First-principles data

Compound	Space group	System	Theory	Remark	Result
MoCp2Cl adsorbed on Mo(110)	-	-	r²SCAN+rVV10//rev-vdW-DF2	the same calculation in rev-vdW-DF2 missed its lab check; some starts fell apart, so it may be short-lived	formation energy referenced to solid Mo and gas-phase CH4, HCl and H2 7.39 eV
Al3Sc	Pm-3m	off-center Ni on Sc's site	RPBE + defect scattering theory	not checked against measurements	residual resistivity per atomic percent in the dilute limit 19.1 μΩ cm per at.%
the gas-phase reaction Al(CH3CH(CH3)O)(N(CH3)2)2 → AlH(CH3CH(CH3)O)(N(CH3)2) + CH3NCH2	-	-	rev-vdW-DF2//PBE0-D3(BJ)	not checked against measurements	enthalpy of reaction at 298 K 149.6 kJ/mol
α-alumina	R-3c	Al interstitial, charge -2, spin 1/2, about C3 symmetry, nucleus: O with 3 Al at 1.75 to 1.80 Å, 2.96 Å from the atom with the most spin, mean of 3 alike	HSE06	the state is in doubt	¹⁷O isotropic hyperfine coupling constant -40.9 MHz; oxygen-17 anisotropic hyperfine constant b, defined by A∥ = a + 2b -7.06 MHz; Voronoi atomic spin population ρ 0.049 electrons; s-orbital spin population in the atom's PAW sphere 0.005 electrons; p-orbital spin population in the atom's PAW sphere 0.030 electrons
dissociation step *CCCC → *CCC + *C on the (211) facet of Ir	-	-	rev-vdW-DF2	not checked against measurements	ΔE of reaction with adsorbates at infinite separation -0.14 eV
Cl adsorbed on clean InP(110), coverage 2.7 nm⁻²	-	1.47 nm^2 surface supercell	HSE06//r²SCAN+rVV10	a rebuilt layer, which a real surface needn't reach; r2SCAN+rVV10 missed its lab check on level shifts	valence band edge of the top half of the slab, referenced to the vacuum level -6.42 eV; conduction band minimum of the slab's upper half relative to vacuum -4.50 eV
silanol-terminated SiO2 (α-cristobalite, (101) face) with 4.9 single ≡Si–OH sites per nm²	-	Si atom (in C4H11O2Si; bonded to 2 O and C, and to O of the surface) of the adsorbed product of the step O-Si(nPr)(OMe)2* + H2O → O-Si(nPr)(OH)(OMe)* + MeOH (earlier: Si(nPr)(OMe)3 binds at O-H and loses OMe as MeOH), coverage = 0.61/nm2	r²SCAN on r²SCAN+rVV10 geometries	the product may have lower forms	ground-state q_Bader(Si) 3.09 e; atoms-in-molecules (AIM) charge on Si with the core vacancy present and its charge counted 2.93 e; adsorbate's uptake of Bader electrons in response to core ionisation (overstates the charge transfer) 0.22
F segregated at the Σ9 (114)[1-10] symmetric tilt grain boundary in fcc Rh	-	1 solute atom per 1.23 nm²	GGA-PBEsol	only its sign in r2SCAN was checked against measurements; the fracture surfaces are metastable	solute-induced change in the work of separation per solute atom in the Rice-Wang model, lowest-energy site on either fracture surface (negative = embrittling) -3.70 eV
SrHg2In2	I4/mmm	after r2SCAN structural relaxation	PBEsol + Boltzmann transport with a constant mean free path	the same calculation in r2SCAN missed its lab check	apparent carrier concentration from the magnitude of the mean Hall coefficient at 295 K 3.49 ×10²² cm⁻³; Hall mobility at 295 K divided by the mean free path in nm 1.25 cm² V⁻¹ s⁻¹
4H-silicon carbide	P6_3mc	C interstitial, 4H polytype, charge +1, spin 1/2, about C1 symmetry, nucleus: C with 4 Si at 1.84 to 1.90 Å, 2.79 Å from the atom with the most spin	DD-PBE0 on HSE06 geometries	-	isotropic ¹³C hyperfine coupling constant 23.1 MHz; b(¹³C) (where A∥ = a + 2b) 4.35 MHz; Voronoi atomic spin population ρ 0.042 electrons
the reaction RuH(PF3)2* → RuH(PF3)* + PF3* on Ru(0001)	-	-	r²SCAN+rVV10//rev-vdW-DF2	this method puts whole depositions too far uphill; a bond is so stretched that an adsorbate may be little more than its pieces; a ligand is bound by another atom than usual	ΔE of reaction with adsorbates at infinite separation -0.58 eV
aqueous-phase ligand exchange [Ni(H2O)6]²⁺ + H2PO2⁻ → [Ni(H2PO2)(H2O)5]⁺ + H2O	-	ligand, in any protonation state: hypophosphite	r²SCAN-D4/SMD//B3LYP-D4 with 12 explicit outer waters	the same calculation in ωB97M-V/SMD missed its lab check; the method's mean absolute error on like measurements is 1.9 log units	log stability constant (log₁₀ K) at 25 °C 2.9
amorphous WO3 with 4.1 OH per nm² (a model of tungsten's native oxide)	-	reaction [C2H5O]* + MoO2Cl2 → Cl* + [C2H5O]MoO2Cl at a full inhibitor layer of ethanol (bound by EtOH + OH* → C2H5O* + H2O; 3.4 per nm²), less one molecule per cell,, 1.46 nm² cell, gas at 10 Pa	transition-state theory on r²SCAN+rVV10	not checked against measurements; from a constrained structure, not a true saddle; one patch of a glass that a learned potential made; the true top may be higher; with estimated vibrations	log10(A / s⁻¹) for the reaction from the adsorbed state at 400 °C 13.2; log10 of the forward rate constant from the adsorbed state (s⁻¹) at 400 °C 5.8
amorphous HfO2 with 6.7 OH per nm²	-	reaction O-H* + HfCp2Me2 → O-Hf(C5H5)2Me* + CH4 (HfCp2Me2 = bis(cyclopentadienyl)dimethylhafnium) at a full inhibitor layer of (dimethylamino)trimethylsilane (bound by SiMe3(NMe2) + H* → SiC3H9* + C2H7N; 2.5 per nm²), 1.19 nm² cell, gas at 10 Pa	transition-state theory on rev-vdW-DF2//r²SCAN+rVV10	not checked against measurements; one patch of a glass that a learned potential made; with estimated vibrations	Arrhenius Ea of the reaction from the adsorbed state at 250 °C 2.13 eV; log10 of the forward rate constant from the adsorbed state (s⁻¹) at 250 °C -9.3; log10 of the back-reaction rate constant in s⁻¹ at 250 °C -11.0; Arrhenius activation energy of the gaseous product's desorption step, 250 °C 0.03 eV; log10 of the rate coefficient for desorption of the gaseous product in s⁻¹ at 250 °C 12.7; log10 of the probability of reaction per gas-surface collision at 250 °C -21.9
TS(Mo(C6H6)(CO)2 + NH3 → MoH(C6H6)(NH2)(CO)2, gas-phase oxidative addition)	-	along the singlet reaction coordinate	ωB97X-D3(BJ)	-	r(N–H) for the bond being broken 1.66 Å; N-H Mayer bond order (breaking bond) 0.27; d(Mo–N) of the forming bond 2.18 Å; Mayer bond order of the forming Mo-N bond 0.70; d(Mo–H) of the forming bond 1.69 Å; Mayer bond order of the forming Mo-H bond 0.51
Σ5 (210)[001] symmetric tilt grain boundary in CsCl-type RhAl	-	-	GGA-PBEsol	not checked against measurements	GB energy 1.654 J m⁻²
KSn2	P6_3/mmc	after r2SCAN structural relaxation	HSE06 + Boltzmann transport with a constant relaxation time	the same calculation in r2SCAN missed its lab check on Hall coefficients for a constant mean free path	initial slope dρ_H/dB of the ordinary Hall resistivity for B ∥ a at 295 K (negative if electron-like) 0.244 ×10⁻¹⁰ m³/C; low-field ordinary RH (295 K, H ∥ c) -4.17 ×10⁻¹⁰ m³/C; direction-averaged ordinary low-field Hall coefficient RH at 295 K (negative for electrons) -1.23 ×10⁻¹⁰ m³/C
Mg-doped Pt(111) (one substitutional dopant, site 4.6 Å below the surface)	-	-	BEEF-vdW on rescaled rev-vdW-DF2 geometries	the same calculation in rev-vdW-DF2 missed its lab check on pure metals	energy to replace one platinum atom with magnesium using the elemental solids as reservoirs -2.46 eV
F_O substitution in the TiN(001)/amorphous Ta2O5/TiN(001) sandwich containing 5.2 extra O per nm²	-	2.0 Å from the terminating plane of the electrode at interface 1, local bonding 1 Ta + 1 Ti, density per area 8.6×10¹³ cm⁻²	LAK	one site in one model; not checked against measurements	E_form (EF = electrode Fermi level, μ referenced to molecular F2 and O2) -0.51 eV
beta-Si3N4 (0001) with 6.0 OH and 6.0 NH groups per nm²	-	reaction O-H* + HfI4 → O-HfI3* + HI, simulation cell cross-section 1.50 nm²	r²SCAN+rVV10	this method missed its lab check on barriers; a lower path may exist; the slab has a lower form	apparent barrier (transition state vs. separated reactants) 0.11 eV
rutile germanium dioxide	P4_2/mnm	C hopping between interstitial positions, path: the lowest for long-range travel, charge +2	r²SCAN	not checked against measurements	migration energy ΔEm 3.16 eV; migration volume (positive if pressure raises the barrier) 1.3 Å3; dE_m/dε for in-plane biaxial strain, (001) plane (ε > 0 in tension) 14 meV/%; minimum strain derivative of the migration barrier over orientations, uniaxial stress along [100] (tensile strain positive) 0 meV/%; max. dE_m/dε over orientations (uniaxial stress ∥ [100], tensile ε > 0) 8 meV/%
V_O defect in amorphous InGaZnO4 generated with a cooling rate of 270 K/ps	-	168-atom supercell, sample 8, EF at the CBM, referenced to ½O2	HSE06 (relaxed in HSE06)	a learned potential made the glass; not checked against measurements	formation energy E^f[X^q] of the lowest-energy site, q = 0 2.40 eV
P2O5-SiO2 glass with an atomic ratio Si:P of 8:1 (model composition Si32P4O74)	-	reaction Si-O + H2 → Si-H + H-O of one molecule with one Si-O bond, attack at the Si of one SiO4 unit, 1.63 Å bond picked for low final-state energy, leaving O shared by 2 Si with a bridging angle of 156°	transition-state theory on r²SCAN+rVV10	not checked against measurements; the glass is a bond-switching model; may be several orders of magnitude too high; no tunnelling or back reaction	base-10 logarithm of the unimolecular rate constant in s⁻¹ for reaction of the pre-reactive complex at 25 °C -25.8; base-10 logarithm of the per-bond reaction rate in s⁻¹ under equilibrium with the gas phase (p = 1 bar, T = 25 °C) -37.2
HfCo2Si2	I4/mmm	-	r²SCAN	not checked against measurements	product of bulk resistivity and electron mean free path for current along a, with constant mean free path 17.0 ×10⁻¹⁶ Ω m²; product of bulk resistivity and electron mean free path for current along c, with constant mean free path 8.51 ×10⁻¹⁶ Ω m²; direction-averaged ρ₀λ product (constant mean free path approximation) 12.8 ×10⁻¹⁶ Ω m²
amorphous HfSiO4	-	reaction Hf-O + HCl → Hf-Cl + H-O of one molecule with one Hf-O bond, at one 2.16 Å bond picked as typical, with the attacked Hf bonded to 7 O, and the leaving O to 1 Si and 2 Hf at angles of 91° and 137° to the bond	PBE0-D3(BJ) on r²SCAN+rVV10 geometries	the same calculation in r2SCAN+rVV10 missed its lab check on reaction energies; a learned potential made the glass; the search is unsure in glasses with a metal; the attacked bond doesn't fully break	energy change on reaction, starting from the free gas and the gas-free glass (negative when favoured) 0.39 eV
gaseous SnFCl	-	name: chlorofluorotin	ωB97X-D3(BJ)	-	harmonic frequency ω_1 (of 3 modes, lowest first) 163 cm^-1; harmonic frequency ω_2 (of 3 modes, lowest first) 368 cm^-1; harmonic frequency ω_3 (of 3 modes, lowest first) 599 cm^-1
the aqueous cleavage of the Si-O bond of Si(OH)F2-OH by acid hydrolysis with H3O⁺	-	3 further explicit waters, etchant at 1 mol/L, associative path	ωB97M-V/SMD//B3LYP-D4	this method missed its lab check; probably too high, as the hydronium must stay beside the bond	electronic energy of the third intermediate (an adduct) with respect to the isolated reactants -22.0 kJ/mol; electronic energy change from the isolated reactants to the fourth TS (cleavage of the silicon–oxygen bond) -13.3 kJ/mol; relative electronic energy of the product complex (separated reactants set to zero) -37.6 kJ/mol
cubic diamond (carbon)	-	substitutional In	r²SCAN	this charge state isn't settled	QTAIM charge of the In atom with the defect in the +2 charge state 1.41 e
(01-12) facet of InF3	-	reaction In* + 3 F* + 2 HCl(g) → In vacancy + InFCl2(g) + 2 HF(g) at a top In atom (originally bonded to 6 F), 1.17 nm^2 surface supercell	HSE06-D3(BJ)//r²SCAN+rVV10	r2SCAN+rVV10 missed its lab check on which materials etch	ΔE_overall per atom removed 3.44 eV
He–F pair (neutral atoms, isolated)	-	energies in the center-of-mass system, collision at zero impact parameter, lowest state found	scalar-relativistic LDA	not checked against measurements	turning-point distance for a collision energy of 1000 eV 0.1307 Å; turning-point distance for a collision energy of 3000 eV 0.0605 Å
single B_Al defect 2.3 Å beneath the Al-terminated (001) surface of θ-CuAl2	-	B moves off-site on relaxation	BEEF-vdW on rescaled rev-vdW-DF2 geometries	the same calculation in rev-vdW-DF2 missed its lab check on pure metals; metastable, as a structure with a displaced host atom lies lower	substitutional impurity formation energy (μ_B set by gaseous BH3 minus 3/2 H2, μ_Al by bulk solid Al) 1.13 eV
SiC adsorbed on an aluminum-terminated γ-TiAl(110) slab	-	-	r²SCAN+rVV10//rev-vdW-DF2	the same calculation in rev-vdW-DF2 missed its lab check; the slab's lower magnetic state isn't used	ΔEf (vs. CH4(g), SiH4(g), H2(g)) 0.65 eV